{"formula": "amorphous InGaZnO4 quenched at 270 K/ps", "case": "Zn atom (bonded to 3 O; to 4 O without the defect; 1.91 Å from the defect) at an O vacancy holding one H (charge +1; as H on metal; the missing O was bonded to 1 In and 3 Zn; nearest metals Zn at 1.9 Å, Zn at 2.3 Å, In at 2.6 Å, Zn at 2.9 Å and Ga at 3.2 Å)", "xc": "HSE06 on r2SCAN geometries", "remark": "such values missed their lab check; a learned potential made the glass; includes a lasting rearrangement of the glass", "C_Q(⁶⁷Zn) [MHz]": 50.8}
{"formula": "a-InZnO (In:Zn = 1:3)", "case": "Zn atom (bonded to 4 O at 1.98 to 2.03 Å), quenched sample no. 2, free of defects", "xc": "LAK on r2SCAN geometries", "remark": "such values missed their lab check; a learned potential made the glass", "C_Q(⁶⁷Zn) [MHz]": 16.8}
{"formula": "non-crystalline In–Ga–Zn oxide with [In]:[Ga]:[Zn] = 1:1:4", "case": "Zn atom (with a share of the trapped electrons; neighbours O at 1.97, 2.09 and 2.11 Å; nearest metal Zn at 2.42 Å; 1.53 Å from the defect) at an O vacancy holding one H (charge -1; as H on metal; the missing O was bonded to 4 Zn; nearest metals Zn at 1.5 Å, Zn at 1.7 Å, In at 2.1 Å, Zn at 2.7 Å and Zn at 3.3 Å)", "xc": "LAK on r2SCAN geometries", "remark": "such values missed their lab check; a learned potential made the glass; it may ionize in a larger cell; metals trap two of the electrons, and in HSE06 such forms are almost never as stable as charge +1", "C_Q(⁶⁷Zn) [MHz]": 13.8, "asymmetry parameter η of the electric field gradient tensor": 0.65}